AlGa<sub>2</sub>NO<sub>7</sub> (space group Cm) was studied in WC, where its calculated band gap equals 2.7 eV.
Within PET-MAD-S 1.6 (machine-learned potential), Hg<sub>4</sub>ZnS<sub>2</sub>Te<sub>3</sub> (space group R3m) is found to have an energy of formation of -0.3 eV per atom.
Zn2SSe (space group P3m1) (+0.75% uniaxial strain along [0001]) was studied in DFT (LDA), where its energy relative to the unstrained cell equals 0.358 meV/atom and its uniaxial stress, positive in tension equals 0.980 GPa.
Within r2SCAN-L, SrNi<sub>2</sub>Si<sub>2</sub>N (space group I4/mmm) is found to have a calculated band gap of 0.0 eV.
Within MACE-MPA-0 (machine-learned potential), Ba2CuO3 (space group Immm) is found to have a volume of 18 Å³ per atom.
Within DFT (PBEsol), ordered Sc<sub>0.75</sub>Ga<sub>0.25</sub>N (space group Cmmm) (remark: without LO-TO splitting) is found to have a top optical phonon of 663 cm⁻¹.
La3RuZn2 (space group P4/mmm) (-2.4% biaxial strain in the (001) plane) was studied in DFT (r2SCAN), where its lattice constant a equals 3.547 Å, its lattice constant c equals 11.80 Å, its density equals 7.254 g/cm³, its mean distance to the nearest neighbour equals 3.123 Å, its shortest distance from Ru to its first shell of neighbours equals 3.064 Å and its longest distance from Ru to its first shell of neighbours equals 3.064 Å.
Sc<sub>4</sub>InGaC<sub>2</sub> (space group P-6m2) was studied in SevenNet-l3i5 (machine-learned potential), where its bulk modulus equals 85 GPa.